Q: What does r2SCAN+rVV10 give for CsMnCl3 (space group P63/mmc)?
A: The theoretical density is 3.56 g/cm3, the E_hull (compound itself excluded from the hull) is -21 meV per atom and the atomisation energy per atom is 3.66 eV per atom.
Measurements on CsMnCl3 (CsMnCl3 I (rhombohedral, 9-layer), R-3m) find a density of 3.49 g/cm³ (X-ray density).

Task: estimate the r²SCAN result for MoAlB4 (space group Immm).
Answer: modulus of elasticity in shear 169 GPa and modulus of elasticity in tension 416 GPa

Task: estimate the r2SCAN+rVV10 result for Cs3HgCl5 (space group I4/mcm).
Answer: net magnetization 0.00 μ_B/atom

Task: estimate the r²SCAN result for LiAlSiO4 (space group I-4).
Answer: formation enthalpy -2.98 eV per atom
Experiment gives LiAlSiO4 (phase not stated) a formation enthalpy of -2124.2 kJ/mol (298 K).

Q: What does r²SCAN give for Mn2(CN2)S (space group P-6m2)?
A: The formation enthalpy is -0.53 eV per atom.

Task: estimate the r2SCAN+U result for CuFe3Ti4O12 (space group Im-3).
Answer: theoretical density 4.95 g/cm3 and E_hull (compound itself excluded from the hull) 156 meV per atom

Task: estimate the PBE result for MgNb2Co3Sb3 (space group P3m1).
Answer: net magnetization 0.00 μ_B/atom

Q: What does r2SCAN+U give for Li5Mn3O8 (space group P2/m)?
A: The volume per atom is 8.5 Å³/atom.